Simulation summary

Task: estimate the r²SCAN+rVV10 result for the etch step F2(g) → F (on the site's neighbour H) + F (on the site's own Si), with the surface's Si-H parted, which frees HF (the first reaction of F2 near the Si-Si back bond of (*Si)(*SiH)2SiH) on H-terminated Si(110) (one H per surface Si atom) (simulation cell of 1.25 nm²) (remark: this method missed its lab check on barriers; another bond may react more easily; no saddle was found).
Answer: activation energy E_a referenced to the path's starting point 0.00 eV

Task: estimate the PBEsol on HSE06 geometries result for the Va_B defect in h-boron nitride (P63/mmc) (at the measured lattice, charge -1, spin 1, about D3h symmetry, nucleus: B with 3 N at 1.44 to 1.45 Å, 3.77 Å from the atom with the most spin, mean of 6 alike).
Answer: ¹¹B Fermi contact term A_iso 2.71 MHz, b(¹¹B) (A∥ = a + 2b) 0.49 MHz, ¹¹B nuclear quadrupole coupling eQV_zz/h 3.42 MHz and Voronoi atomic spin population ρ 0.004 electrons

Task: estimate the r²SCAN-D4//ωB97X-D3(BJ) result for gaseous Nb(NEt2)3⁻ (quartet, anion of: tris(diethylamido)niobium).
Answer: relative electronic energy of the doublet state (quartet = 0) 0.20 eV

Q: What does r²SCAN + Boltzmann transport with a constant relaxation time give for Li2AgSn (Fm-3m) (r2SCAN structure) (remark: this method missed its lab check on Hall coefficients for a constant mean free path; the lattice has imaginary phonons at 295 K in one or more functionals)?
A: The low-field Hall coefficient R_0 at T = 295 K is 0.401 ×10⁻¹⁰ m³/C.

Q: What does rev-vdW-DF2 give for Co/Si-terminated CoSi(100) with adsorbed SiCl3F?
A: The d_min(Cl–Co), adsorbate Cl to surface Co is 2.44 Å, the r(F–Si) within the adsorbate is 1.59 Å and the longest Si-Cl bond length in the adsorbate is 2.07 Å.

Q: What does scalar-relativistic LDA give for a two-atom system of uncharged Sc and Mn in free space (head-on impact, CM-frame energies, lowest electronic state obtained) (remark: not checked against measurements)?
A: The closest-approach distance at 1 eV is 1.426 Å, the closest-approach distance at 3 eV is 1.369 Å, the closest-approach distance at 10 eV is 1.250 Å, the closest-approach distance at 30 eV is 1.092 Å, the closest-approach distance at 100 eV is 0.878 Å and the closest-approach distance at 300 eV is 0.688 Å.

Q: What does r²SCAN-D4//PBE0-D3(BJ) give for the gas-phase reaction Zr(NMe2)3(OEt) → Zr(NMe2)3 + OEt (remark: not checked against measurements)?
A: The bond dissociation energy at 298 K (as an enthalpy) is 454.6 kJ mol⁻¹.

Q: What does r²SCAN+rVV10 give for BCl3 on an isolated monolayer of MoS2 (molecular adsorption, coverage 0.72 nm⁻²)?
A: The energy cost of deforming the surface to its adsorbed geometry is 0.00 eV, the adsorbate deformation energy is 0.00 eV, the adsorbate-slab interaction energy, excluding deformation energies is -0.36 eV, the nonlocal dispersion contribution to the adsorption energy is -0.27 eV, the adsorption-induced change in zero-point energy is 0.01 eV and the highest harmonic vibrational frequency of the adsorbate is 941 cm^-1.

Task: estimate the r²SCAN on r²SCAN+rVV10 geometries result for an O atom (bonded to Ru) of intact adsorbed RuO4 on bare Mo(110) surface (at a coverage of 0.89/nm²) (remark: partly dissociated, with a bond stretched by over 18%; at best metastable, as a reacted form is lower; a charge-transfer final state, so the main line may lie higher).
Answer: q_Bader(O) with the core hole (hole charge included) -0.52 e and Bader electrons gained by the adsorbate upon core-hole creation (overestimates the charge transfer) 0.95

Task: estimate the r²SCAN ΔSCF on r²SCAN+rVV10 geometries result for a C atom (in C6H18N3Si; bonded to 3 H and N; one of 6 alike) of reacted SiH(NMe2)3 (split into C6H18N3Si (on Ru) and H (on Ru)) on clean RuAl(110) (at a coverage of 1.00/nm²) (remark: not checked against measurements; other products may be lower).
Answer: initial-state part of the C 1s shift (relative to C bonded to 3 H and N in gaseous SiH(NMe2)3, after adding the adsorbate-free surface's work function) 1.03 eV

Task: estimate the ωB97M-V//ωB97X-D3(BJ) result for the gas-phase dissociation CH3CHFCH3⁺ → iPr + F⁺ (parent molecule: 2-fluoropropane) (remark: not checked against measurements).
Answer: E_diss at 0 K 11.57 eV

Task: estimate the r²SCAN+rVV10 on r²SCAN geometries result for the recoil ejection of N from the surface of rearranged form of bare β-Si3N4(0001) (kick 25° from the outward normal at a random open azimuth to the N atom, which has 2 N-Si bonds to the surface and is outermost, 1.50 nm² cell at 0 K) (remark: not checked against measurements).
Answer: rigid dissociation energy for loss of neutral N (no atoms relaxed) 7.54 eV

Task: estimate the r²SCAN+rVV10 result for wz-AlN with B on 8.33% of all cation sites, added plane by plane to adjacent (0001) layers (stress-free Al44B4N48 supercell, coherent polarization reversal via the layered hexagonal structure) (remark: not checked against measurements).
Answer: activation barrier for ferroelectric switching 289.1 meV per formula unit and energy of the switched state relative to the initial state, with the dopant sites unchanged -0.1 meV per formula unit

Q: What does CCSD(T)//ωB97X-D3(BJ) give for the gas-phase ion-pair formation e⁻ + Hdmap → CH3CH(CH2)OH⁺ (rearranged) + NMe2⁻ + e⁻ (parent molecule: 1-dimethylamino-2-propanol) (remark: not checked against measurements)?
A: The thermodynamic threshold (T = 0 K) is 8.81 eV.

Q: What does r²SCAN+rVV10 give for the perovskite phase of BaSnO3 (biaxially strained (111) film, ε = -2%, space group R-3m) (remark: not checked against measurements)?
A: The theoretical band gap is 1.93 eV.

Q: What does HSE06 on r²SCAN geometries give for an O vacancy (charge +1; the missing O was bonded to 3 Ga; nearest metals Ga at 1.9 Å, Ga at 2.3 Å, Zn at 2.8 Å, Ga at 3.0 Å and Zn at 3.4 Å) in amorphous Ga-Zn oxide (Ga:Zn = 1:1) (remark: not checked against measurements; a learned potential made the glass; this form is never the stable one in HSE06)?
A: The overall ESR hyperfine broadening from In, Ga and H nuclei (standard deviation σ) is 115.7 mT, the overall ESR hyperfine broadening from In, Ga and H nuclei (standard deviation σ, single dominant nucleus excluded) is 5.2 mT and the unpaired-spin participation ratio relative to the cell size (about 160 atoms) is 0.022.

Task: estimate the PBEsol on r²SCAN+rVV10 geometries result for a free-standing rutile (P42/mnm) TiO2(100) slab with 6 cation layers (double-sided adsorption, 3 HF per side per (2×2) cell of 54 Å²) (remark: not checked against measurements; these methods wrongly put other TiO2 phases below rutile).
Answer: excess energy over bulk rutile (space group P42/mnm) and isolated HF at 0 K -90.4 meV per cation

Task: estimate the ωB97M(2)//PBE0-D3(BJ) result for the gas-phase reaction Ni(PF3)3 → Ni(PF3)2 + PF3 (remark: this method missed its lab check).
Answer: bond dissociation energy at 298 K (as an enthalpy) 167.5 kJ mol⁻¹

Task: estimate the ωB97M-V/SMD//B3LYP-D4 result for aqueous Si-N acid hydrolysis of Si(NHSiH3)3-NH2 (SiN cluster model) with H3O⁺ (3 added explicit waters, c(etchant) = 1 mol/L, along the associative path) (remark: this method missed its lab check).
Answer: reactant complex (RC) electronic energy relative to infinitely separated reactants -80.1 kJ mol⁻¹, electronic energy of the first transition state (Si-O bond formation) relative to the separated reactants -67.9 kJ mol⁻¹, electronic energy of the adduct intermediate relative to the separated reactants -82.0 kJ mol⁻¹, ΔE(TS2, Si–N cleavage + H transfer) vs. separated reactants -49.3 kJ mol⁻¹ and electronic energy of the exit-channel complex relative to the separated-reactant asymptote -144.2 kJ mol⁻¹

Q: What does PBEsol give for HfO2:(La,Mo) in the polar Pca2₁ phase, on 6.25% and 3.12% of cation sites respectively (no applied stress, one quasirandom Hf29La2MoO64 supercell, single-domain homogeneous reversal, Pbcm-mediated, O crossing from one side of the cation planes to the other) (remark: not checked against measurements)?
A: The activation barrier for ferroelectric switching is 150.5 meV per formula unit, the energy of the switched state relative to the initial state, with the dopant sites unchanged is 4.0 meV per formula unit and the spontaneous polarisation along c, taken as half the switched charge is 68.2 μC/cm².

Task: estimate the optB88-vdW//rev-vdW-DF2 result for the reaction Al(acac)(CH3)2* → Al(CH3)2* + acac* on Al-terminated θ-CuAl2(001) (acac: acetylacetonate) (remark: this method puts whole depositions too far uphill; the surface itself rearranges).
Answer: reaction energy relative to isolated adsorbed species, without coadsorbate interactions 0.68 eV

Q: What does r²SCAN+rVV10 give for the etch step SF6(g) → 2 F (each on 2 Cu) + SF4 (on 1 Cu), where the SF4 is held only through its F, with no bond from its S to the surface (SF6 breaking its S-F bond) on pristine Cu(110) surface (surface area of 1.08 nm² per cell)?
A: The transition-state Bader charge of the reacting S atom is 3.48 e and the transition-state Bader charge of the reacting F atom is -0.62 e.

Q: What does scalar-relativistic LDA give for a two-atom system of uncharged Mg and Au in free space (collision treated classically, repulsive wall only, lowest state found, as a function of relative translational energy) (remark: not checked against measurements)?
A: The transport cross-section σ_tr at E = 100 eV is 3.90 Å², the transport cross-section σ_tr at E = 300 eV is 2.37 Å², the transport cross-section σ_tr at E = 1000 eV is 1.22 Å² and the transport cross-section σ_tr at E = 3000 eV is 0.614 Å².

Q: What does PBE0-D3(BJ)//ωB97X-D3(BJ) give for the gas-phase dissociation SnH2Me2 → SnHMe2 + H (remark: not checked against measurements)?
A: The BDE at 0 K is 3.12 eV.